Calculated properties

| Formula | Symmetry | Functional | Real permittivity ε′ at 633 nm | Imaginary permittivity ε″ at 633 nm |
|---|---|---|---|---|
| NiRu2Al3 | Cmmm, no. 65 | r²SCAN | -1.1 | 14 |